r²SCAN+rVV10 gives a loss peak (mostly the symmetric C-H stretch of CH3 bonded to Si) in the infrared difference spectrum (after less before, reacting groups only, field normal to the surface, 20 cm-1 line width) of the step O-SiMe3* + SiCl4 → O-SiCl3* + SiMe3Cl (earlier: SiMe3(NMe2) binds at O-H and loses NMe2 as HNMe2) on (101) surface of α-cristobalite SiO$_{2}$ with 4.9 Q³ silanols/nm² (1.6 nm² cell) (remark: such values missed their lab check in r2SCAN+rVV10; the product may have lower forms) a harmonic wavenumber of 3010 cm-1.